First-principles data

r²SCAN gives CCaCo3 [Pm-3m, cubic] a crystallographic density Dx of 6.32 g cm⁻³, a decomposition energy (negative if stable) of 310 meV per atom, an E_coh of 4.56 eV per atom and a total DOS at the Fermi energy of 0.41 per eV per atom.
r²SCAN gives Br3CCs4N [R3m, rhombohedral] a crystallographic density Dx of 4.11 g cm⁻³, a decomposition energy (negative if stable) of 38 meV per atom and an E_coh of 3.60 eV per atom.
r²SCAN predicts that Ru4Si3 [Pnma, orthorhombic] (without spin polarization) has a crystallographic density Dx of 9.13 g cm⁻³, an E_coh of 6.15 eV per atom and a total DOS at the Fermi energy of 0.388 per eV per atom.
r²SCAN predicts that GeLaMn2Si [I4mm, tetragonal] has a crystallographic density Dx of 6.07 g cm⁻³, a decomposition energy (negative if stable) of 2 meV per atom, an E_coh of 4.43 eV per atom and a total DOS at the Fermi energy of 0.45 per eV per atom.
r²SCAN predicts that AlRhSr [Pnma, orthorhombic] has a crystallographic density Dx of 5.42 g cm⁻³, a decomposition energy (negative if stable) of 214 meV per atom, an E_coh of 4.17 eV per atom and a total DOS at the Fermi energy of 0.47 per eV per atom.
r²SCAN predicts that Mg3MnO20Ru3Sb3 [Cmm2, orthorhombic] has a crystallographic density Dx of 5.77 g cm⁻³, a decomposition energy (negative if stable) of 28 meV per atom and an E_coh of 4.80 eV per atom.
r²SCAN predicts that H13Sr2Th4 [Pmmm, orthorhombic] has a crystallographic density Dx of 7.29 g cm⁻³, a decomposition energy (negative if stable) of 3 meV per atom, an E_coh of 3.63 eV per atom and a total DOS at the Fermi energy of 0.20 per eV per atom.
r²SCAN predicts that CaMn3O4 [P21212] has a crystallographic density Dx of 4.72 g cm⁻³ and an E_coh of 5.05 eV per atom.